Calculated properties

| Compound | Space group | Theory | Remark | net spin moment [μ_B/atom] |
|---|---|---|---|---|
| Mn2PtVO6 | R3, no. 146 | r²SCAN+rVV10 | - | 0.00 |
| calcium magnesium tungstate (Ca2MgWO6) | I4/m, no. 87 | HSE06 hybrid DFT | - | 0.00 |
| HgAl2Te4 | C2/m, no. 12 | r²SCAN+rVV10 | - | 0.00 |
| sodium tetrachloroferrate (NaFeCl4) | P212121, no. 19 | r²SCAN+U | - | 0.00 |
| cesium chromium tribromide (CsCrBr3) | I4/mcm, no. 140 | r²SCAN+U+rVV10 | - | 0.80 |
| CsCuF4 | I4/mcm, no. 140 | r2SCAN meta-GGA | - | 0.00 |
| LiLuSe2 | R-3m | DFT (PBE) | - | 0.00 |
| LiSnF3 | P63mc, no. 186 | HSE06+D3 | - | 0.00 |
| Sc(OH)2Br | P21/m, no. 11 | r2SCAN meta-GGA | - | 0.00 |
| TaIn8S | P-3m1, no. 164 | r²SCAN+rVV10 | - | 0.00 |
| Er(OH)2Cl | P21/m, no. 11 | DFT (PBE) | 4f moments left out | 0.00 |
| SrFeF4 | I4/mcm | DFT (PBE) | - | 0.00 |
| ZrNbSn | P63/mmc, no. 194 | r2SCAN meta-GGA | - | 0.00 |
| Ba2AuInO6 | Fm-3m, no. 225 | r²SCAN+rVV10 | - | 0.00 |
| HgTlAs | Pnma, no. 62 | r²SCAN+rVV10 | - | 0.00 |
| ScMnGe | P-62m, no. 189 | DFT (PBE) | - | 0.72 |
| RbCrICl2 | P42/mcm, no. 132 | r²SCAN+U | - | 0.00 |
| LuTaFe4 | F-43m, no. 216 | r2SCAN meta-GGA | - | 1.24 |
| Na2Al2O(BO3)2 | Cm | r²SCAN+rVV10 | - | 0.00 |
| Lu2CuNbO6 | Pnnm, no. 58 | r2SCAN meta-GGA | - | 0.00 |
| LiBC2 | Cmmm, no. 65 | r2SCAN meta-GGA | - | 0.00 |
| KAuI3 | P21/c, no. 14 | DFT (PBE) | - | 0.00 |
| ScB2CO6 | P-1 | r2SCAN meta-GGA | - | 0.00 |
| ThMn2H6 | Imm2, no. 44 | r2SCAN meta-GGA | - | 0.00 |